First-principles data

Task: estimate the PBEsol+DMFT result for Mn3Cr4Fe3CoSi5 in R3m.
Answer: largest local d moment surviving at long times in the paramagnet 2.509 μ_B and maximum equal-time d-shell moment 2.920 μ_B

Q: What does TM give for a neutral Ga-on-Pd antisite in CaRuPd2Ga4 in R-3m (32-atom cell)?
A: The DOS within ~0.4 eV of E_F is 0.368 states/eV per atom.

Q: What does rVV10 give for ScInTe3 in Cmc21?
A: The directional harmonic mean hole mass ⟨1/m_h*⟩⁻¹ is 0.345 m_0, the isotropic shear modulus μ (Hill approximation) is 12.92 GPa, the Young's modulus (Voigt–Reuss–Hill average) is 33.40 GPa and the ν_H is 0.292.

Q: What does PBEsol give for an O atom occupying a F lattice site (O_F) in CsHF in C2/m (1 in every 8 substituted)?
A: The total spin magnetic moment of the cell is 1 μ_B and the highest spin moment of any atom is 0.029 μ_B.

Q: What does LDA give for the (110) surface of MgCo3Al2 in P4/mmm (6.1 Å film)?
A: The net magnetization is 0.2 μB/atom.

Task: estimate the HSE06 result for the neutral H interstitial (H_i) in Na2NiPbO4 in P2/m (32-atom supercell, referenced to the pure elements) (remark: doubtful: it includes the strain energy of another functional's geometry).
Answer: energy of formation 0.6 eV

Q: What does rev-vdW-DF2 give for a (10-10) slab of Ru3CuAl2 in P-3m1 (10.9 Å thick)?
A: The DOS within ~0.2 eV of E_F is 0.835 states/eV per atom.

Q: What does r²SCAN+D3(BJ) give for HfVSe4 in P2_1/m?
A: The net magnetization is 0.2 μB/atom.

Q: What does r²SCAN give for Y3RuAu2 in P4/mmm?
A: The unit cell dimension a is 3.500 Å and the lattice parameter c is 10.70 Å.

Q: What does PBEsol give for Rh8Co in I4/mmm (remark: not the ground state; without LO-TO splitting)?
A: The top zone-centre optical mode is 241 cm^-1.

Task: estimate the MS0 result for a Lu atom occupying an In lattice site (Lu_In) in AuIn2 in Fm-3m (1 in every 16 substituted).
Answer: DOS within ~0.4 eV of E_F 0.329 states/eV per atom

Q: What does HSE06 give for a (010) slab of wolframite-type gallium niobate (11.1 Å thick)?
A: The average nearest-neighbor distance is 1.880 Å, the slab thickness between the outermost nuclei is 9.934 Å and the shortest interatomic distance is 1.850 Å.

Q: What does optB88-vdW give for BaPbCl4 in P4/mmm?
A: The atomic volume is 31 A^3/atom.

Q: What does r²SCAN-L give for MoPd2 in Cmcm (remark: doubtful: it includes the strain energy of another functional's geometry)?
A: The formation energy from the elements is -0.1 eV/atom.

Q: What does SevenNet-l3i5 (machine-learned potential) give for Co2Cu3Al2 in R3m?
A: The C44 is 53.54 GPa, the ν_H is 0.363, the longitudinal wave speed c_L in a polycrystal is 5.908 km/s, the aggregate shear-wave velocity V_S is 2.739 km/s and the θ_D from elastic constants is 395.4 K.

Task: estimate the PBEsol result for the (110) surface of In6HgTe4 in P-1 (12.1 Å film).
Answer: DOS within ~0.2 eV of E_F 0.260 states/eV per atom

Task: estimate the v2-sregTM result for NdRhSi3 in I4mm.
Answer: DOS within ~0.2 eV of E_F 0.398 states/eV per atom, spin polarization P close to the Fermi level 20.78 % and highest spin moment of any atom 2.867 μ_B

Q: What does r²SCAN give for a (100) slab of MnFeCoNi in I-4m2 (6.9 Å thick)?
A: The theoretical band gap is 0.0 eV.

Task: estimate the vdW-DF-cx result for the (001) surface of YGeBi in Cmcm (12.4 Å film).
Answer: E_vac − E_F 3.6 eV

Task: estimate the PET-MAD-S 1.6 (machine-learned potential) result for Ti3MoPt in Cmcm.
Answer: formation energy from the elements -0.6 eV/atom

Task: estimate the PBEsol result for the (100) surface of GdRuSi in P4/nmm (6.3 Å film).
Answer: average nearest-neighbor distance 2.545 Å, slab thickness between the outermost nuclei 4.411 Å and shortest interatomic distance 2.390 Å

Q: What does PBEsol give for the (110) surface of MgScCu2 in Fm-3m (8.9 Å film)?
A: The surface formation energy is 1.3 J m⁻².

Task: estimate the WC result for a (110) slab of Fe4PtNi (~8 Å thick, indexed on the ordered crystal's axes).
Answer: net magnetization 2.0 μB/atom

Q: What does rev-vdW-DF2 give for an Al atom occupying a Zn lattice site (Al_Zn) (3-fold site) in Ca3RhZn3 in P-1 (1 in every 12 substituted)?
A: The DOS within ~0.4 eV of E_F is 0.617 states/eV per atom.